monoclinic hafnium oxide, defect pair of barium incorporated on the hafnium sublattice and titanium incorporated on the hafnium sublattice (Ba_Hf–Ti_Hf), charge -1, spin 1/2, about C1 symmetry, nucleus: Ba with 8 O at 2.37 to 3.14 Å, part of the defect, 4.39 Å from the atom with the most spin by DFT-HSE06 (remark: this charge is never the stable one; the isotropic part lacks core polarization) -> isotropic ¹³⁷Ba hyperfine coupling a 49.1 MHz, anisotropic ¹³⁷Ba hyperfine parameter b (A∥ = a + 2b) 14.6 MHz